DFT results

According to DFT (PBEsol), Li₂MgSnSe₄ (space group #82) has a minimum optical phonon frequency ω_min at the Γ point (imaginary modes negative) of 60.35 cm^-1, an average high-frequency dielectric constant of 5.541, a direction-averaged n(0) of 2.354 and a double refraction (ne − no) of 0.084.